Calculations on Ca4Pt7Ge6 (Im-3m, No. 229) with a learned potential, quasi-harmonic to first order, on a structure that the potential relaxed and DFT didn't yield a mean linear thermal expansion at 300 K by a learned potential of 12.1 10⁻⁶/K, a mean linear thermal expansion from 300 to 1000 K by a learned potential of 12.6 10⁻⁶/K, a mean Grüneisen parameter at 300 K by a learned potential of 1.96, a thermal pressure coefficient at 300 K by a learned potential of 4.36 MPa/K, a thermal expansion along a at 300 K by a learned potential of 12.1 10⁻⁶/K and a thermal expansion along b at 300 K by a learned potential of 12.1 10⁻⁶/K.
Calculations on TaMoS4 (P3m1, No. 156) (wavelength: 633, thickness: 10) with r2SCAN meta-GGA yield a yellowness b* of -13, a chroma C* of 13, a share of sunlight that a flat surface absorbs of 63 %, a transmittance of daylight through a film 10 nm thick of 50 %, a width of the hyperbolic range of photon energy of 0.52 eV and a contrast of the reflectance between polarisations at 633 nm of 5 points.
With r2SCAN meta-GGA, we obtain for W2B (I4/mcm, No. 140) an energy of formation of -0.27 eV per atom. Experiment gives it a formation enthalpy of -65.3 kJ/mol, or -0.226 eV/atom (tetragonal C16 CuAl2-type, 298 K).
With r2SCAN+rVV10, we obtain for Ni3GeTe2 (P63/mmc) a net moment of 0.00 μB per atom.
With r2SCAN meta-GGA, we obtain for WRu4B7 (P-6m2, No. 187) a net moment of 0.00 μB per atom.
With r2SCAN meta-GGA, we obtain for TiNbB4 (P6/mmm, No. 191) a density of 5.74 g/cm³, an energy above competing phases of -6 meV/atom, a cohesive energy of 6.91 eV/atom and a states at Fermi level of 0.23 per eV per atom.
With Boltzmann equation in r2SCAN, we obtain for marcasite-type OsP2 a mean lattice thermal conductivity at 300 K by the Boltzmann equation in r2SCAN of 39.10 W/(m K).
With PBEsol, fully quasi-harmonic, we obtain for CaDyReH6 (F-43m, No. 216) a mean linear thermal expansion at 300 K in the full quasi-harmonic approximation by PBEsol of 17.1 10⁻⁶/K.
Calculations on BaPb2S3 (Immm, No. 71) with r2SCAN+rVV10 yield a mean electron mass of 0.33 electron masses.
With r2SCAN meta-GGA, we obtain for Ba2YCu3O7 (Pmmm) a net moment of 0.00 μB per atom.
Calculations on Cs2HgI2F2 (I4/mmm, No. 139) with r2SCAN+rVV10 yield a change of the mean refractive index with pressure of 40.96 10⁻³ per GPa, a largest acousto-optic figure of merit for longitudinal sound of 109.3 10⁻¹⁵ s³/kg and a largest Brillouin figure n⁷p²/ρv of 533.5 10⁻⁹ m² s/kg.
With r2SCAN, for the best-conducting or the mean polarisation, we obtain for AlB2-type CaGa2 an energy of the lowest plasmon for the best-conducting or the mean polarisation of 13.06 eV.
Calculations on Li2ZrTeO6 (R3, No. 146) with r2SCAN meta-GGA yield a density of 5.10 g/cm³, an energy above competing phases of -2 meV/atom and a cohesive energy of 5.12 eV/atom.
Calculations on Ba4Pd3ZnP4 (R3, No. 146) with r2SCAN meta-GGA yield a net moment of 0.00 μB per atom.
With r2SCAN+rVV10, we obtain for KBr2Cl (P4/mmm) a lowest optical vibration at Γ of -45 cm⁻¹ and a highest vibration at Γ, with the longitudinal shift of 266 cm⁻¹.
Calculations on Zn4SCl6 (F-43m, No. 216) with r2SCAN+rVV10 yield a bulk modulus of 26 GPa.